Computed values

crystal & symmetry & method & remark & mixing energy relative to Co$_{2}$WSi$_{2}$ and Co$_{2}$RuSi$_{2}$ in the I4/mmm structure [meV atom⁻¹] \\
\hline
Co4RuWSi4 & Cmmm & GGA-PBEsol & doubtful: the cell and its end members may not have kept one structure & 14.93 \\